* Sc1 Te2 in Pa3̄: r2SCAN+rVV10 formation energy -1.01 eV per atom
* In3Ta2S4 in R-3m: vdW-DF3-opt2 formation energy -0.85 eV per atom
* O32 Ti17 in C2/m: DFT (r2SCAN) formation energy -3.28 eV per atom
* Lu2Ti3O7S2 in Pbcm: hybrid DFT (HSE06) formation energy -3.04 eV per atom
* Bi2 Fe4 O9 in Pbam: hybrid DFT (HSE06) formation energy -1.56 eV per atom
* Ca6SnO8 in Fm-3m: r2SCANh formation energy -2.98 eV per atom
* Co2 Fe3 Ge3 in P6₃/mcm: DFT (r2SCAN) formation energy 0.05 eV per atom
* Ca10V6O25 in P-6: DFT (r2SCAN) formation energy -3.09 eV per atom
* As1 I4 Rb1 Sr3 in P2₁/m: DFT (r2SCAN) formation energy -1.78 eV per atom
* Cu47 Ge6 Pd1 in P1: DFT (r2SCAN) formation energy 0.00 eV per atom
* As1 Ga27 N26 in I4̄m2: DFT (r2SCAN) formation energy -0.59 eV per atom
* Be1 Ge1 N2 in Pna2₁: DFT (r2SCAN) formation energy -0.76 eV per atom